DFT results

r²SCAN gives tetragonal VAuGa (P4/nmm, No. 129) an interband ε2 (3 eV) of 24 and an interband ε2 (5 eV) of 9.8. r²SCAN gives HfAlB4 (P6/mmm) an interband ε2 (3 eV) of 9.8 and an interband ε2 (5 eV) of 9.8. r²SCAN gives AgAu5In2 (Pbam) an interband ε2 (0.5 eV) of 76, an interband ε2 (0.75 eV) of 25, an interband ε2 (1 eV) of 15, an interband ε2 (1.25 eV) of 15, an interband ε2 (1.5 eV) of 15 and an interband ε2 (2 eV) of 11. r2SCAN+rVV10 predicts that Ta2NiSe4S2 (C2/m) has an interband ε2 (0.5 eV) of 8.8, an interband ε2 (0.75 eV) of 7.1, an interband ε2 (1 eV) of 3.8, an interband ε2 (1.25 eV) of 6.1, an interband ε2 (1.5 eV) of 5.9 and an interband ε2 (2 eV) of 8.7. r²SCAN predicts that rhombohedral La2Mg7 (R-3m, No. 166) has an interband ε2 (3 eV) of 9.9 and an interband ε2 (5 eV) of 2.7. r²SCAN predicts that tetragonal ScHfGe (P4/nmm, No. 129) has an interband ε2 (3 eV) of 12 and an interband ε2 (5 eV) of 9.1. r²SCAN gives cubic HfZr3CN3 (Pm-3m, No. 221) an interband ε2 (3 eV) of 2.4 and an interband ε2 (5 eV) of 7.0. r²SCAN predicts that hexagonal lanthanum tristannide (P63/mmc, No. 194) has an interband ε2 (3 eV) of 16 and an interband ε2 (5 eV) of 7.7. r²SCAN gives rhombohedral LaAu9In2 (R-3m, No. 166) an interband ε2 (3 eV) of 9.5 and an interband ε2 (5 eV) of 5.9. r²SCAN predicts that tetragonal Mg6Pd2Au (P42/mnm, No. 136) has an interband ε2 (0.5 eV) of 159, an interband ε2 (0.75 eV) of 83, an interband ε2 (1 eV) of 41, an interband ε2 (1.25 eV) of 25, an interband ε2 (1.5 eV) of 18 and an interband ε2 (2 eV) of 11. r2SCAN+rVV10 gives monoclinic antimony arsenide (C2/m, No. 12) an interband ε2 (0.5 eV) of 7.7, an interband ε2 (0.75 eV) of 9.9, an interband ε2 (1 eV) of 8.7, an interband ε2 (1.25 eV) of 8.5, an interband ε2 (1.5 eV) of 12 and an interband ε2 (2 eV) of 22. r²SCAN predicts that hexagonal BaNiCuSi (P63mc, No. 186) has an interband ε2 (0.5 eV) of 30, an interband ε2 (0.75 eV) of 19, an interband ε2 (1 eV) of 18, an interband ε2 (1.25 eV) of 18, an interband ε2 (1.5 eV) of 14 and an interband ε2 (2 eV) of 9.8. r²SCAN predicts that tetragonal Ti5FeRh4 (P4/mmm, No. 123) has an interband ε2 (3 eV) of 21 and an interband ε2 (5 eV) of 13. r²SCAN gives Rh2In5 (C2/m) an interband ε2 (3 eV) of 16 and an interband ε2 (5 eV) of 8.5. r²SCAN predicts that tetragonal Sr2YPd4Sb3 (P-4m2, No. 115) has an interband ε2 (0.5 eV) of 34, an interband ε2 (0.75 eV) of 24, an interband ε2 (1 eV) of 18, an interband ε2 (1.25 eV) of 18, an interband ε2 (1.5 eV) of 13 and an interband ε2 (2 eV) of 12. r²SCAN gives tetragonal Ca2Zn7Ga (P-4m2, No. 115) an interband ε2 (3 eV) of 6.7 and an interband ε2 (5 eV) of 4.7. r²SCAN gives Sc6GeTe2Se3 (C2/m) an interband ε2 (3 eV) of 6.8 and an interband ε2 (5 eV) of 8.3. r²SCAN predicts that monoclinic Nb8W2Mo (C2/m, No. 12) has an interband ε2 (0.5 eV) of 107, an interband ε2 (0.75 eV) of 56, an interband ε2 (1 eV) of 30, an interband ε2 (1.25 eV) of 23, an interband ε2 (1.5 eV) of 22 and an interband ε2 (2 eV) of 24. r²SCAN gives tetragonal AuGeAs2 (I-42d, No. 122) an interband ε2 (3 eV) of 11 and an interband ε2 (5 eV) of 8.4. r2SCAN+rVV10 predicts that BaAu2P (I-4m2) has an interband ε2 (0.5 eV) of 6.4, an interband ε2 (0.75 eV) of 5.0, an interband ε2 (1 eV) of 4.9, an interband ε2 (1.25 eV) of 5.2, an interband ε2 (1.5 eV) of 6.5 and an interband ε2 (2 eV) of 3.9. r²SCAN gives orthorhombic RuCuAl2 (Cmme, No. 67) an interband ε2 (3 eV) of 14 and an interband ε2 (5 eV) of 13. r²SCAN gives cubic RuRh3 (Pm-3m, No. 221) an interband ε2 (0.5 eV) of 183, an interband ε2 (0.75 eV) of 82, an interband ε2 (1 eV) of 61, an interband ε2 (1.25 eV) of 54, an interband ε2 (1.5 eV) of 55 and an interband ε2 (2 eV) of 36. r²SCAN predicts that orthorhombic Ta2NbPt3 (Pmma, No. 51) has an interband ε2 (3 eV) of 14 and an interband ε2 (5 eV) of 13. r²SCAN gives cubic La6Mg23Ge (Fm-3m, No. 225) an interband ε2 (0.5 eV) of 79, an interband ε2 (0.75 eV) of 78, an interband ε2 (1 eV) of 47, an interband ε2 (1.25 eV) of 35, an interband ε2 (1.5 eV) of 31 and an interband ε2 (2 eV) of 20. r²SCAN predicts that tetragonal ZnGa5 (P4/mmm, No. 123) has an interband ε2 (3 eV) of 4.3 and an interband ε2 (5 eV) of 0.90. r²SCAN gives trigonal Y3GaAl2 (P-3m1, No. 164) an interband ε2 (3 eV) of 15 and an interband ε2 (5 eV) of 4.7. r²SCAN gives cubic Sr3Rh4Si4 (I-43m, No. 217) an interband ε2 (0.5 eV) of 79, an interband ε2 (0.75 eV) of 59, an interband ε2 (1 eV) of 43, an interband ε2 (1.25 eV) of 21, an interband ε2 (1.5 eV) of 13 and an interband ε2 (2 eV) of 13. r²SCAN gives tetragonal YScIr2 (P4/mmm, No. 123) an interband ε2 (3 eV) of 7.8 and an interband ε2 (5 eV) of 15. r²SCAN gives Zr6CuC4 (Cmcm) an interband ε2 (0.5 eV) of 58, an interband ε2 (0.75 eV) of 40, an interband ε2 (1 eV) of 30, an interband ε2 (1.25 eV) of 25, an interband ε2 (1.5 eV) of 14 and an interband ε2 (2 eV) of 13. r²SCAN gives Hf3Cu (Pm-3n) an interband ε2 (3 eV) of 13 and an interband ε2 (5 eV) of 6.1. r²SCAN predicts that Sc2Ga2Sn (P4/mbm) has an interband ε2 (0.5 eV) of 75, an interband ε2 (0.75 eV) of 51, an interband ε2 (1 eV) of 31, an interband ε2 (1.25 eV) of 41, an interband ε2 (1.5 eV) of 28 and an interband ε2 (2 eV) of 26. r²SCAN gives V3Mo3B4 (Amm2) an interband ε2 (3 eV) of 21 and an interband ε2 (5 eV) of 15.